DFT results

We ran transition-state theory on r2SCAN+rVV10 on tetrakis(dimethylamido)hafnium adsorbed on a full inhibitor layer of 3-hexyne (bound by hexyne + H* → C6H11*; 2.7 per nm²), less one molecule per cell, on a-MoO$_3$ surface (4.1 OH nm⁻²) representing the native oxide of molybdenum (1.46 nm² of surface per supercell) (remark: not checked against measurements; one patch of a glass that a learned potential made; with estimated vibrations) and found that its activation energy of non-dissociative desorption at 250 °C (Arrhenius) is 0.97 eV, its lg(A/s⁻¹) for desorption of the undissociated molecule, T = 250 °C is 19.1, its log10(k$_{des}$/s⁻¹) for molecular desorption at 150 °C is 7.5, its log10(k$_{des}$/s⁻¹) for molecular desorption at 250 °C is 9.8 and its log10(k$_{des}$/s⁻¹) for molecular desorption at 350 °C is 11.2.